First-principles data

Q: What does HSE06 give for tetragonal HfZrTi2P2 (#107)?
A: The N(E) within ~0.2 eV of EF is 0.334 states/eV per atom.

Task: estimate the PBEsol result for La4Ag2O (I4/mmm).
Answer: N(E) within ~0.2 eV of EF 0.827 states/eV per atom, GH 19.62 GPa, E_Hill 53.48 GPa, elastic tensor component C11 102.6 GPa, elastic tensor component C12 37.72 GPa and elastic tensor component C13 51.58 GPa

Task: estimate the r2SCAN-L result for hexagonal Al4Pt2GaGe (#187).
Answer: N(E) within ~0.2 eV of EF 0.262 states/eV per atom

Task: estimate the WC result for tetragonal TiNi (#129).
Answer: N(E) within ~0.2 eV of EF 1.266 states/eV per atom and Fermi velocity averaged over the Fermi surface 1.939 10⁵ m/s

Q: What does PBEsol give for CoPdNi4 (P3m1)?
A: The N(E) within ~0.2 eV of EF is 1.399 states/eV per atom, the spin polarization ratio near the Fermi energy is -74.37 %, the GH is 100.4 GPa, the E_Hill is 261.9 GPa, the elastic tensor component C11 is 388.6 GPa and the elastic tensor component C12 is 155.9 GPa.

Q: What does PBEsol give for Ta5MoSi2 (P-4m2)?
A: The N(E) within ~0.2 eV of EF is 0.861 states/eV per atom, the GH is 109.0 GPa, the E_Hill is 280.8 GPa, the elastic tensor component C11 is 399.1 GPa, the elastic tensor component C12 is 134.2 GPa and the elastic tensor component C13 is 123.2 GPa.

Task: estimate the HSE06 result for orthorhombic YRuCu (#74) (+2% biaxial strain in (001), no Poisson relaxation).
Answer: N(E) within ~0.2 eV of EF 0.488 states/eV per atom, E(ε) − E(0) 12.80 meV/atom and ⟨σ∥⟩ (tension positive) 5.671 GPa

Q: What does HLE17 give for cubic MnFe2Sn (#225) (remark: not the ground state)?
A: The N(E) within ~0.2 eV of EF is 1.398 states/eV per atom, the Fermi velocity averaged over the Fermi surface is 2.078 10⁵ m/s, the spin polarization ratio near the Fermi energy is -75.44 % and the maximum site-projected spin moment is 3.360 Bohr magnetons.

Task: estimate the OFR2 result for BaY2Se3 (P-3m1) (on the lattice of BaLa2Se3).
Answer: N(E) within ~0.2 eV of EF 0.490 states/eV per atom

Q: What does HSE06 give for hexagonal SrPt3Zn2 (#191)?
A: The N(E) within ~0.2 eV of EF is 0.385 states/eV per atom.

Q: What does HSE06 give for hexagonal Mg5Pd (#189)?
A: The N(E) within ~0.2 eV of EF is 0.323 states/eV per atom.

Q: What does PBEsol give for tetragonal Co2IrSi3 (#123) (fixed Ru2IrSi3 cell)?
A: The N(E) within ~0.2 eV of EF is 0.817 states/eV per atom, the spin polarization ratio near the Fermi energy is -21.76 % and the maximum site-projected spin moment is 0.136 Bohr magnetons.

Q: What does OFR2 give for cubic FeSi2 (#225)?
A: The N(E) within ~0.2 eV of EF is 0.873 states/eV per atom and the Fermi velocity averaged over the Fermi surface is 4.105 10⁵ m/s.

Q: What does OFR2 give for tetragonal Au3GeBi2 (#139)?
A: The N(E) within ~0.2 eV of EF is 0.437 states/eV per atom.

Task: estimate the HSE06 result for orthorhombic SnTi3C2Ge2 (#25).
Answer: N(E) within ~0.2 eV of EF 0.427 states/eV per atom

Task: estimate the PBEsol result for Au2CuSbSe4 (I-42m) (at 1.5 GPa).
Answer: N(E) within ~0.2 eV of EF 0.447 states/eV per atom

Task: estimate the r²SCAN result for cubic Ti3Ir (#225) (remark: doubtful: the cells may be in different spin or electronic states, so their differences needn't come from the stated change).
Answer: N(E) within ~0.2 eV of EF 1.478 states/eV per atom and Fermi velocity averaged over the Fermi surface 3.110 10⁵ m/s

Q: What does GFN1-xTB (tight binding) give for rhombohedral ordered Sn0.5Ge2.5C (#160) ((0001) biaxial strain, ε = -1.5%)?
A: The N(E) within ~0.2 eV of EF is 0.124 states/eV per atom, the E(ε) − E(0) is 3.601 meV/atom and the ⟨σ∥⟩ (tension positive) is -2.097 GPa.

Task: estimate the r2SCAN+rVV10 result for tetragonal Au6Pd (#123).
Answer: N(E) within ~0.2 eV of EF 0.278 states/eV per atom

Task: estimate the MS0 result for tetragonal BaPdGe3 (#107) (ε_[110] = -3%, uniaxial).
Answer: N(E) within ~0.2 eV of EF 0.362 states/eV per atom, E(ε) − E(0) 5.158 meV/atom and stress along the uniaxial loading direction (positive for tension) -3.110 GPa

Q: What does rVV10 give for monoclinic ZrW2S6 (#12)?
A: The N(E) within ~0.2 eV of EF is 0.304 states/eV per atom, the GH is 23.17 GPa, the E_Hill is 59.42 GPa and the Poisson's ratio (Hill) is 0.282.

Q: What does PBEsol+D3(BJ) give for trigonal CsLiCdF6 (#149)?
A: The N(E) within ~0.2 eV of EF is 1.088 states/eV per atom.

Task: estimate the HSE12s+SOC result for Ti3WPd2 (Cmmm).
Answer: N(E) within ~0.2 eV of EF 0.731 states/eV per atom

Task: estimate the SCAN+rVV10 result for hexagonal PdNiP (#189) (fixed FeNiP cell).
Answer: N(E) within ~0.2 eV of EF 0.463 states/eV per atom